Simulation summary

When the reaction RuCl4* + B* → RuCl3* + BCl* on Ru(0001) is calculated with rev-vdW-DF2 (remark: the saddle is only one stage's, and another may be higher; DFT didn't follow the whole path), the Ru-Cl distance in the transition state (breaking bond) is 2.51 Å, the Cl-B distance in the transition state (forming bond) is 2.12 Å, the magnitude of the transition state's imaginary frequency (rigid slab) is 85 cm-1, the net Bader charge on the adsorbate in the transition state is -0.97 e and the zero-point correction to the forward barrier is -0.02 eV.